Simulation summary

Within r2SCAN+rVV10, Pt(MeCp)Me3 adsorbed on Si(111), with one CH3 on each top Si atom (molecular adsorption, coverage 0.87 nm⁻²) is found to have a distortion energy of the surface on adsorption of 0.01 eV, an adsorbate distortion energy of 0.02 eV, an interaction energy of the strained adsorbate and surface in the distortion/interaction analysis of -0.48 eV and a ΔEc,nl on adsorption (nonlocal dispersion term) of -0.37 eV.

H2 on amorphous HfO2 (6.7 F per nm²) (molecular adsorption, coverage 0.84 nm⁻²) was studied in r2SCAN+rVV10 (remark: one small patch, and a learned potential made the glass; the surface is metastable, as it has a lower form), where its distortion energy of the surface on adsorption equals 0.02 eV, its adsorbate distortion energy equals 0.00 eV, its interaction energy of the strained adsorbate and surface in the distortion/interaction analysis equals -0.23 eV, its ΔEc,nl on adsorption (nonlocal dispersion term) equals -0.05 eV, its change in vibrational zero-point energy (ZPE) due to adsorption equals 0.11 eV and its highest adsorbate harmonic frequency equals 4303 cm^-1.